Calculated properties

crystal  system  theory  Mo partial atomic charge (Hirshfeld) [e]  Hirshfeld charge on each acetylacetonato ligand [e]  integrated spin density on the Mo atom (Hirshfeld partitioning)  Hirshfeld spin population on each acetylacetonato ligand
gaseous Mo(acac)3  name: tris(acetylacetonato)molybdenum  ωB97X-D3(BJ)  0.63  -0.21  2.46  0.18